First-principles data

crystal & symmetry & system & method & remark & result \\
\hline
CFI + I⁻ channel of DEA to gaseous CFI$_{2}$ & - & - & B2GP-PLYP-D3(BJ)//ωB97X-D3(BJ) & not checked against measurements & thermochemical threshold energy at 0 K -1.39 eV \\
amorphous In-Zn oxide (In:Zn = 1:5) & - & Zn atom (bonded to 4 O; 3.45 Å from the defect) at interstitial H (charge +1; as a hydroxyl; nearest metals Zn at 2.5 Å, Zn at 2.5 Å, Zn at 2.5 Å, Zn at 2.6 Å and Zn at 2.7 Å) & LAK on r2SCAN geometries & such values missed their lab check; a learned potential made the glass & quadrupole coupling C_Q of ⁶⁷Zn -24.7 MHz \\
the gas-phase abstraction TiCpCl3 + SiH3 → TiCpCl2 + SiH3Cl & - & - & r2SCAN-D4//ωB97X-D3(BJ) & the same calculation in ωB97M-V missed its lab check on transition metals' reaction enthalpies & reaction enthalpy at 298 K -71.7 kJ/mol \\
the gas-phase ion-pair formation e⁻ + CuF(vtms) → CuF⁻ + SiMe3(vinyl)⁺ + e⁻ & - & vtms: vinyltrimethylsilane & ωB97M-V//ωB97X-D3(BJ) & not checked against measurements & thermochemical threshold energy at 0 K 9.79 eV \\
(101) face of alpha-cristobalite SiO$_{2}$ carrying 4.9 hydroxyls per square nanometre as single silanols & - & O atom (in C4H12NO3Si; bonded to C and O) of the adsorbed product of the step O-SiMe2(NMe2)* + O3 → O-SiMe2(NMeCH2-OOOH)* (earlier: SiMe2(NMe2)2 binds at O-H and loses NMe2 as HNMe2), surface coverage 0.61 nm⁻² & r2SCAN on r2SCAN+rVV10 geometries & the product may have lower forms & Bader charge of O (ground state) -0.59 e \\
neutral Ba atom interacting with a neutral Bi atom in vacuum & - & lowest-lying state found, rV(r)/(Z_1Z_2) in atomic units & scalar-relativistic r2SCAN & not checked against measurements; lacks spin-orbit coupling, which matters here & screening function (1.2 Å apart) 0.00323; screening function (1.3 Å apart) 0.00242; screening function (1.4 Å apart) 0.00183; screening function (1.5 Å apart) 0.00138; screening function (1.6 Å apart) 0.00104; screening function (1.8 Å apart) 0.000568 \\
the aqueous oxidation of the Si-H bond of Si(GeH3)(SiH3)(OH)-H (a cluster model of SiGe) by peracetic acid & - & 3 further explicit waters, etchant at 1 mol/L, multistep oxidation & r2SCAN-D4/SMD//B3LYP-D4 & this method missed its lab check; the change with temperature is unreliable & log10 of the Eyring rate per bond in s⁻¹ (80 °C, 1 mol/L of etchant) 2.1 \\
zinc-blende GaP & F-43m & N on P's site, neutral & DFT-PBEsol & - & on-site force constant of N (in any direction) 12.1 eV/Å² \\
bare Pt(111) & - & reaction Mo(NMe2)4 → C8H23MoN4* + H* (by C-H scission; Mo(NMe2)4 = tetrakis(dimethylamido)molybdenum), 1.07 nm² cell & r2SCAN+rVV10 & this method missed its lab check on barriers & activation barrier (from the adsorbed state) 0.86 eV \\
amorphous Al$_{2}$O$_{3}$ with 7.2 OH/nm² & - & reaction C3H9OSi* + H2 → C3H10OSi + H* at a full inhibitor layer of hexamethyldisilazane (bound by SiMe3(NHSiMe3) + H* → SiC3H9* + SiC3H11N; 2.7 per nm²), 1.11 nm² surface unit cell & ωB97M-V//r2SCAN+rVV10 & r2SCAN+rVV10 missed its lab check on layers' densities and losses; one patch of a glass that a learned potential made; the slab has a lower form & activation barrier (from the adsorbed state) 1.74 eV; transition-state energy (relative to the separated reactants) 1.67 eV; reaction energy (from the separated reactants to the adsorbed products) 0.91 eV; reaction energy (from the separated reactants to the separated products) 2.29 eV; desorption energy of the gaseous product 1.38 eV \\
AB-type thermal ALD process (A = RhCl3, B = Si3H8) for RhSi on Si-terminated RhSi(011) in the MnP structure (lattice constants b < a < c) & - & doses: 10 Pa for 2 s then 100 Pa for 10 s, with 5 s purges & a mean-field microkinetic model on RPBE//rev-vdW-DF2 (worse than guessing on published processes) & this model missed its lab check; growth from the precursor alone may be false; some by-products' volatility is assumed; saturation is unsure, as dense layers rebuild the surface; unlimited, CVD-like growth from an endless supply of gas, off the film's composition & net Rh growth per cycle (100 °C) 3.7 atoms/nm²; net Si growth per cycle (100 °C) 0.00 atoms/nm²; net Rh growth per cycle (200 °C) 830 atoms/nm²; net Si growth per cycle (200 °C) 0.21 atoms/nm²; net Rh growth per cycle (300 °C) 10000 atoms/nm²; net Si growth per cycle (300 °C) 0.62 atoms/nm² \\
alpha-stannous oxide & - & Li incorporated on the Sn sublattice (Li$_\text{Sn}$) & hybrid DFT (HSE06) & - & distance from the Li atom to its nearest neighbour, O (charge -1) 2.01 Å; displacement of the Li atom from the lattice site (charge -1) 0.70 Å \\